Simulation summary

HSE06 predicts that C on the O site next to Ti on the Hf site in polar orthorhombic HfO₂ (Pca2₁) (charge +1, spin 1/2, on the O site with 3 Hf at a mean 2.10 Å, about C1 symmetry, nucleus: O with 3 Hf at 2.12 to 2.22 Å and 1 Ti at 2.19 Å, 2.91 Å from the atom with the most spin) (remark: this charge is never the stable one; the electron may be partly the host's own) has a Fermi contact hyperfine coupling a_iso of ¹⁷O of -7.41 MHz, a ¹⁷O dipolar hyperfine coupling T (A∥ = a_iso + 2T) of -2.17 MHz, a ¹⁷O CQ of -1.59 MHz, a quadrupolar asymmetry parameter ηQ of 0.40, a N↑ − N↓ in the atom's Voronoi cell of 0.017 electrons and a l = 0 projected spin population in the atom's PAW sphere of 0.001 electrons.